First-principles data

GGA-PBEsol gives substitutional Ca on the Si sublattice paired with a single Si vacancy in calcium disilicide in No. 166 (remark: the same calculation in r2SCAN missed its lab check on diffusion in compounds; a lower path may exist) an activation energy for migration within the ab plane of 2.37 eV and a basal-plane diffusion activation energy Q, E_f + Em, stoichiometric composition at 300 °C of 5.42 eV.
RPBE on r²SCAN geometries gives silicon diffusion by exchange with a vacancy in zirconium mononitride in No. 225 (substitutional on the Zr site, paired with V_Zr) (remark: not checked against measurements; activation energies built on it missed their lab check) an activation energy for migration in three dimensions of 3.70 eV and a highest transition-state energy among the impurity hops, referenced to the ground-state impurity–vacancy complex of 1.13 eV.
GGA-PBEsol predicts that V_{Lu} in Al2 Lu1 in No. 227 (remark: the same calculation in r2SCAN missed its lab check on diffusion in compounds) has an activation energy for migration of 0.89 eV and an activation energy for diffusion (formation + migration), stoichiometric crystal at 300 °C of 2.89 eV.
optB86b-vdW on r²SCAN geometries predicts that silicon diffusion via vacancies in nickel monosilicide in No. 62 (diffusion of a constituent element, unit-cell axis lengths b < a < c) (remark: not checked against measurements; activation energies built on it missed their lab check) has an energy barrier for migration parallel to [010] of 1.39 eV and an Em (3D), upper bound of 1.50 eV.
RPBE on r²SCAN geometries gives Ni migration by the vacancy mechanism in HfN in Fm-3m (on N's site, paired with a vacancy of N) (remark: not checked against measurements; activation energies built on it missed their lab check) an activation energy for migration in three dimensions of 3.06 eV and a highest transition-state energy among the impurity hops, referenced to the ground-state impurity–vacancy complex of 3.06 eV.
GGA-PBEsol predicts that Cu migration by the interstitial mechanism in α-Al2O3 in R-3c (path: the lowest for long-range travel, charge +2) (remark: not checked against measurements) has an activation energy for migration of 1.98 eV and a volume of migration, defined as +∂Em/∂p of 4.4 Å^3.
r²SCAN predicts that N migration by the vacancy mechanism in 4H-SiC in P63mc (path: the lowest for long-range travel within one plane, on C's site, paired with a vacancy of C, charge +2) (remark: the pair may not be bound; not checked against measurements) has an activation energy for migration of 4.36 eV.
r²SCAN gives V_Cu at the fcc Cu(210) surface (ideal bulk-truncated surface) (remark: this method missed its lab check on pure metals' adatoms; this ideal face wouldn't be stable in equilibrium) an Em∥, migration barrier in the [001] direction of 0.64 eV and a migration barrier across [001] of 0.73 eV.
HSE gives Ag migration by the interstitial mechanism in beta-Si3N4 in P63/m (path: the lowest for long-range travel along one line, charge +1) (remark: not checked against measurements) an activation energy for migration of 0.07 eV, a volume of migration, defined as +∂Em/∂p of 0.1 Å^3, a ∂Em/∂ε_biax in the (001) plane, tensile strain positive of -7 meV/% and a dE_m/dε (uniaxial stress ∥ [100], tensile ε > 0) of -2 meV/%.
r²SCAN gives Pd-Al divacancy in Pd2Al3 in P-3m1 (remark: this method missed its lab check on diffusion in compounds; a lower path may exist) an activation energy for migration within the ab plane of 1.31 eV, a basal-plane diffusion activation energy Q, E_f + Em, stoichiometric composition at 300 °C of 4.10 eV, an activation energy for migration along [001] of 1.59 eV and an activation enthalpy for diffusion parallel to c, ΔHf + ΔHm, at stoichiometry and 300 °C of 4.37 eV.
RPBE gives a single Au adatom on P21/m AuAl(101̄) with mixed Al/Au termination (ideal bulk cut, most stable termination, unit cell with β = 92°) (remark: the same calculation in r2SCAN missed its lab check on pure metals' adatoms; may depend on the cell's size; this ideal face wouldn't be stable in equilibrium) an Em∥, migration barrier in the [010] direction of 0.37 eV and a ΔE_mig (∥ [010], relative to lowest metastable state on path) of 0.13 eV.
GGA-PBEsol predicts that diffusion of the Ge interstitial or interstitialcy in bulk diamond-cubic Si (defect charge state 0) (remark: not checked against measurements) has a diffusion barrier of 0.51 eV.
r²SCAN gives the Ni vacancy on Al/Ni-terminated D513 Ni2Al3(01-11) (ideal bulk truncation, energetically most favorable termination) (remark: this method missed its lab check on pure metals' adatoms; a lower path may exist; this ideal face wouldn't be stable in equilibrium) a migration barrier across [100] of 2.72 eV.
RPBE predicts that an adsorbed Si atom on C49 HfSi₂(021) with Si termination (ideal bulk-truncated surface) (remark: the same calculation in r2SCAN missed its lab check on pure metals' adatoms; another, rearranged cut of this plane is lower; this ideal face wouldn't be stable in equilibrium) has an Em∥, migration barrier in the [100] direction of 0.31 eV and a ΔE_mig (∥ [100], relative to lowest metastable state on path) of 0.07 eV.
r²SCAN gives V_Al-V_Ir divacancy in Al3 Ir1 in No. 194 (remark: this method missed its lab check on diffusion in compounds; a lower path may exist; the crystal distorts easily, so it may depend on the cell) an activation energy for migration within the ab plane of 3.31 eV.
GGA-PBEsol gives the Si vacancy on Si/Ti-terminated Mn5Si3-type Ti5Si3(10-11) (ideal cut, lowest-energy termination) (remark: the same calculation in r2SCAN missed its lab check on pure metals' adatoms; a lower path may exist; uses lower magnetic states in which it wasn't relaxed) an Em∥, migration barrier in the [010] direction of 2.08 eV, an activation energy for diffusion along [010] (formation + migration), stoichiometric crystal at 300 °C of 2.38 eV, a migration barrier across [010] of 2.25 eV and a diffusion activation energy Q = E_f + Em across [010], stoichiometric crystal at 300 °C of 2.55 eV.
r²SCAN predicts that Bᵢ migration in gallium(III) nitride (path: the lowest for long-range travel within one plane, charge +1) (remark: not checked against measurements) has an activation energy for migration of 1.41 eV.
optB86b-vdW on r²SCAN geometries gives Cu migration by the vacancy mechanism in Nb4N3 in I4/mmm (on Nb's site, paired with a vacancy of Nb) (remark: not checked against measurements; activation energies built on it missed their lab check) an Em in the (001) plane of 3.38 eV, an Em (3D), upper bound of 3.78 eV and a highest transition-state energy among the impurity hops, referenced to the ground-state impurity–vacancy complex of 0.87 eV.
r²SCAN gives ruthenium diffusion by exchange with a vacancy in molybdenum mononitride in No. 62 (substituting for Mo, with an Mo vacancy partner, cell setting b < c < a) (remark: not checked against measurements; the perfect host can distort, which makes this less sure; a lower path may be missing; activation energies built on it missed their lab check) an energy barrier for migration parallel to [010] of 2.61 eV, an upper limit of the migration energy within the (100) plane of 2.77 eV, an Em (3D), upper bound of 2.85 eV and a highest transition-state energy among the impurity hops, referenced to the ground-state impurity–vacancy complex of 2.56 eV.
RPBE on r²SCAN geometries predicts that Ruᵢ migration in zirconium in No. 194 (remark: not checked against measurements; activation energies built on it missed their lab check) has an activation energy for migration in three dimensions of 0.30 eV.
RPBE on r²SCAN geometries gives ruthenium diffusion by exchange with a vacancy in titanium monocarbide in No. 225 (substitutional on the C site, paired with V_C) (remark: not checked against measurements; activation energies built on it missed their lab check) an activation energy for migration in three dimensions of 2.30 eV and a highest transition-state energy among the impurity hops, referenced to the ground-state impurity–vacancy complex of 2.30 eV.
r²SCAN gives Siᵢ in rhodium monosilicide in No. 62 (remark: this method missed its lab check on diffusion in compounds; a lower path may exist) an Em (∥ a) of 1.42 eV and a Qa (E_f + Em), stoichiometric crystal at 300 °C of 4.37 eV.
GGA-PBEsol gives diffusion of the O vacancy along the Σ13 (510)[001] symmetric tilt grain boundary in rock-salt MgO (charge 0) (remark: not checked against measurements; not relaxed in its magnetic state) a barrier height for diffusive migration along [001] of 2.89 eV, a barrier height for diffusive migration along [15̄0] of 3.28 eV, a lowest activation energy for migration along the boundary minus that in the bulk of -1.36 eV and a migration barrier in the easiest direction minus the bulk's, plus the segregation energy of -2.01 eV.
r²SCAN predicts that the Si adatom on the MnP-type IrSi(011) surface with Si termination (ideal bulk truncation, energetically most favorable termination) (remark: this method missed its lab check on pure metals' adatoms; the perfect crystal would probably distort at 0 K; the crystal distorts easily, so it may depend on the cell) has an Em∥, migration barrier in the [100] direction of 1.44 eV and a migration barrier across [100] of 0.49 eV.
RPBE predicts that the Si adatom on Si-terminated fluorite CoSi2(311) (ideal bulk truncation, energetically most favorable termination) (remark: the same calculation in r2SCAN missed its lab check on pure metals' adatoms; this ideal face wouldn't be stable in equilibrium) has an Em∥, migration barrier in the [01̄1] direction of 0.63 eV and a migration barrier across [01̄1] of 0.89 eV.
RPBE predicts that diffusion of the Si self-interstitial along the coincidence interface of Si-terminated CoSi2(111) with N-terminated wurtzite AlN(000-1) (9:13 heterointerface supercell, azimuthal angle 13.9°, misfit strain of 0.7% and 0.7% accommodated in AlN) (remark: the same calculation in r2SCAN missed its lab check; an idealized interface) has a barrier height for diffusive migration along [1̄01] of 1.38 eV and a barrier height for diffusive migration along [12̄1] of 1.38 eV.
GGA-PBEsol gives diffusion of the N_{O}-V_{O} complex in wurtzite beryllia (path: the lowest for long-range travel within one plane, charge +1) (remark: not checked against measurements) an activation energy for migration of 2.43 eV.
GGA-PBEsol predicts that a single Al adatom on the Al-terminated (112) surface of D0_22-Al₃Hf (surface atoms displaced to the lowest-energy structure found in the as-cut cell) (remark: the same calculation in r2SCAN missed its lab check on pure metals' adatoms) has an Em∥, migration barrier in the [111̄] direction of 0.82 eV, an activation energy for diffusion along [111̄] (formation + migration), stoichiometric crystal at 300 °C of 1.37 eV, a migration barrier across [111̄] of 0.72 eV and a diffusion activation energy Q = E_f + Em across [111̄], stoichiometric crystal at 300 °C of 1.27 eV.
PBEsol on r²SCAN geometries predicts that W migration by the vacancy mechanism in TiB2 in P6/mmm (on Ti's site, paired with a vacancy of Ti) (remark: not checked against measurements; activation energies built on it missed their lab check) has an Em in the (001) plane of 7.96 eV, an Em (3D), upper bound of 10.32 eV and a highest transition-state energy among the impurity hops, referenced to the ground-state impurity–vacancy complex of 7.96 eV.
r²SCAN predicts that diffusion of the interstitial C along the Σ3 (112)[1-10] symmetric tilt grain boundary in CsCl-type NiAl (remark: not checked against measurements) has a barrier height for diffusive migration along [11̄0] of 1.28 eV, a barrier height for diffusive migration along [111̄] of 1.47 eV, a lowest activation energy for migration along the boundary minus that in the bulk of 0.85 eV and a migration barrier in the easiest direction minus the bulk's, plus the segregation energy of -0.31 eV.
optB86b-vdW on r²SCAN geometries predicts that aluminum diffusion by exchange with a vacancy in molybdenum monocarbide in No. 187 (substitutional on the C site, paired with V_C) (remark: not checked against measurements; an upper bound; activation energies built on it missed their lab check) has an Em in the (001) plane of 2.24 eV, an Em (3D), upper bound of 4.79 eV and a highest transition-state energy among the impurity hops, referenced to the ground-state impurity–vacancy complex of 0.91 eV.
r²SCAN predicts that the Si atom adsorbed on Si-terminated C54-TiSi₂(111) (top atoms shifted to the lowest form found in the cut's own cell, with a the shortest axis and c the longest) (remark: this method missed its lab check on pure metals' adatoms; a lower path may exist; the path runs obliquely to this direction) has an Em∥, migration barrier in the [1̄10] direction of 0.63 eV, an activation energy for diffusion along [1̄10] (formation + migration), stoichiometric crystal at 300 °C of 1.40 eV, a migration barrier across [1̄10] of 0.63 eV and a diffusion activation energy Q = E_f + Em across [1̄10], stoichiometric crystal at 300 °C of 1.40 eV.